* low-density amorphous InGaZnO$_{4}$ (5.24 g/cm³), metal atom (of those within 4 Å) whose 1s level changes most at interstitial H (charge +1): r2SCAN ΔSCF (remark: not checked against measurements; a learned potential made the glass; without the cell's charged background, about 0.2 eV higher per unit of positive charge; some sites include a lasting rearrangement of the glass) site-averaged In 3d CLS (6 In sites, site BE minus mean In BE in the defect-free film) 0.22 eV, ΔE$_{B}$(In 3d) relative to the In average in the defect-free film (minimum of 6 In sites) -0.11 eV, In 3d binding energy minus its mean over In atoms in the defect-free film, highest of 6 sites where the atom in question is In 0.65 eV, site-averaged Zn 2p CLS (14 Zn sites, site BE minus mean Zn BE in the defect-free film) 0.37 eV, ΔE$_{B}$(Zn 2p) relative to the Zn average in the defect-free film (minimum of 14 Zn sites) -0.06 eV, Zn 2p binding energy minus its mean over Zn atoms in the defect-free film, highest of 14 sites where the atom in question is Zn 1.02 eV